Simulation summary

Ti2Se (P6_3/mmc, #194)
functional: DFT-LDA
electronic density of states near the Fermi level (within about 0.2 eV): 0.579 states/eV per atom

Pt (platinum) (I4/mmm, #139)
functional: AM05
electronic density of states near the Fermi level (within about 0.2 eV): 1.137 states/eV per atom
mean magnitude of the group velocity on the Fermi surface: 6.500 10⁵ m/s

PtTe3 (P4/mmm, #123)
functional: MS-PBEl
electronic density of states near the Fermi level (within about 0.2 eV): 0.468 states/eV per atom

B2 TiRu, uniaxial ε_[111] = -4.5%, ε_⊥ = 0
functional: r2SCAN+SOC
electronic density of states near the Fermi level (within about 0.2 eV): 0.226 states/eV per atom
mean magnitude of the group velocity on the Fermi surface: 7.824 10⁵ m/s
strain energy E_s: 36.04 meV atom⁻¹
longitudinal stress in uniaxial tension (+) or compression (−): -18.82 GPa

Sn3Si7 (I-4m2), -0.5% biaxial strain in the (001) plane
functional: r2SCAN meta-GGA
electronic density of states near the Fermi level (within about 0.2 eV): 0.116 states/eV per atom
strain energy E_s: 0.498 meV atom⁻¹
average in-plane stress (σ_xx + σ_yy)/2 (tensile > 0): -0.678 GPa

hexagonal diamond tin, -1.5% equibiaxial strain in (0001)
functional: PBEsol+SOC
electronic density of states near the Fermi level (within about 0.2 eV): 0.082 states/eV per atom

Ba2HfTiRh2Sb4 (C222, #21)
functional: HSE06 hybrid DFT
electronic density of states near the Fermi level (within about 0.2 eV): 0.361 states/eV per atom

Lu2InSe (R-3m, #166)
functional: r2SCAN meta-GGA
electronic density of states near the Fermi level (within about 0.2 eV): 0.411 states/eV per atom
mean magnitude of the group velocity on the Fermi surface: 5.647 10⁵ m/s
ħω_p (directional average): 4.093 eV
ab-plane unscreened plasma frequency: 4.153 eV
bare c-axis plasma frequency ω_p,c: 3.972 eV
orientationally averaged ρλ figure of merit: 18.12 10⁻¹⁶ Ω m²